Q: What does PBEsol on r²SCAN+rVV10 geometries give for a polar o-phase (Pca21) HfO2 (100) film with 8 layers of metal ions and vacuum on both sides (c-axis polarization, substitution of 2 F for one O on both sides of the slab (2 per side, cell area 25 Å²)) (remark: not checked against measurements)?
A: The specific surface energy (mean of both faces, relative to the crystal and free HF and H2O at 0 K) is -1.0 J m-2, the E_rel w.r.t. bulk monoclinic P21/c, HF(g) and H2O(g) at 0 K is -140.4 meV per cation, the E_rel of the parent crystal (reference: bulk monoclinic P21/c) is 60.0 meV per cation, the E_sub per substitution of 2 F for one O on the pristine slab, using HF and producing H2O (negative when energetically favoured) is -2.093 eV and the magnitude of the vacuum-level step across the film is 0.00 eV.

Q: What does r²SCAN+rVV10 give for a free-standing (100) film of 6 cation layers cut from monoclinic (P21/c) ZrO2 (with 1 HF taken up on each face per 28 Å² cell) (remark: not checked against measurements)?
A: The specific surface energy (mean of both faces, relative to the crystal and free HF at 0 K) is 0.6 J m-2, the E − E_ref (ref.: bulk monoclinic P21/c with isolated HF at 0 K) is 169.2 meV per cation and the average adsorption energy E_ads per HF molecule, referenced to the clean slab (negative if favourable) is -2.357 eV.

Task: estimate the LDA on r²SCAN+rVV10 geometries result for a free-standing (101) film of 5 cation layers cut from tetragonal (P42/nmc) Hf0.5Zr0.5O2 (indexed on a 3.6 × 3.6 × 5.2 Å cell, Hf and Zr in alternate planes, with 2 × (O replaced by NH) on each face per 45 Å² cell) (remark: not checked against measurements).
Answer: specific surface energy (mean of both faces, relative to the crystal and free NH3 and H2O at 0 K) 2.1 J m-2, E_rel w.r.t. bulk monoclinic P21/c, NH3(g) and H2O(g) at 0 K 677.8 meV per cation, E_rel of the parent crystal (reference: bulk monoclinic P21/c) 84.7 meV per cation and ΔE per O → NH substitution vs. the bare slab (NH3 in, H2O out, negative if favorable) 0.934 eV

Q: What does r²SCAN+rVV10 give for a free-standing (100) film of 10 cation layers cut from brookite (Pbca) TiO2 (indexed on a 9.2 × 5.4 × 5.1 Å cell, bare) (remark: not checked against measurements)?
A: The specific surface energy (mean of both faces) is 1.4 J m-2 and the magnitude of the vacuum-level step across the film is 0.02 eV.

Task: estimate the RPBE//rev-vdW-DF2 result for a (101) slab of platinum silicide (Pnma) (outer planes as cut: Si/Si/Pt/Pt at depths of 0.0/0.7/0.8/0.9 Å, axes: 5.7 × 3.6 × 6.0 Å) (remark: not checked against measurements).
Answer: specific surface energy 1.1 J m-2